(V_N + S) near the interface of GaN(0001) with overlying Al2O3 (depth 1.5 Å in the GaN, Ga-polar (0001) face against Al2O3, interface 1) was studied in HSE (remark: one site in one model; the defect moves or rebonds away from this site; includes a wider rearrangement of the stack; not checked against measurements), where its detachment energy of sulfur as a free atom, with the charge state staying at +1 equals 4.16 eV, its binding energy relative to an isolated S atom with the Fermi level at midgap of GaN (positive = bound) equals 4.16 eV and its binding energy relative to an isolated S atom with the Fermi level at the conduction band minimum of GaN (positive = bound) equals 4.16 eV.
V_O with added S near the a-Al2O3/a-InGaZnO4 interface (0.4 Å into the a-Al2O3 from interface 2) was studied in HISS (remark: one site in one model; includes a wider rearrangement of the stack; a lower state of another sort isn't counted; an unsure charge correction; a lower structure may be missing; the defect moves or rebonds away from this site; its depth differs with its charge; not checked against measurements), where its detachment energy of sulfur as a free atom, with the charge state staying at +2 equals 2.78 eV, its binding energy of S relative to a free S atom (positive if bound), Fermi level at the VBM of amorphous InGaZnO4 equals 11.04 eV and its binding energy of S relative to a free S atom (positive if bound), Fermi level at midgap of amorphous InGaZnO4 equals 3.94 eV.
V_O with added S near the a-HfO2/a-SiO2 interface (0.3 Å into the a-HfO2 from interface 1) was studied in HISS (remark: one site in one model; a lower structure may be missing; includes a wider rearrangement of the stack; not checked against measurements), where its detachment energy of sulfur as a free atom, with the charge state staying at +2 equals 1.63 eV and its binding energy of S relative to a free S atom (positive if bound), Fermi level at midgap of amorphous HfO2 equals 3.75 eV.
an S-treated OSi2≡Si dangling bond near the interface of the HfO2/SiO2 bilayer on Si(001) (0.6 Å beneath the top (001) surface of Si in contact with SiO2, interface 1) was studied in HSE (remark: one site in one model; the site was built around H, so may be tight; a lower structure may be missing; not checked against measurements), where its detachment energy of sulfur as a free atom, with the charge state staying at -1 equals 4.35 eV, its S binding energy with respect to the isolated atom, Fermi energy at the centre of the Si band gap (positive if binding is favourable) equals 3.56 eV and its binding energy referenced to a single S atom in vacuum (n-type limit with EF at the Si CBM, positive for exothermic binding) equals 4.12 eV.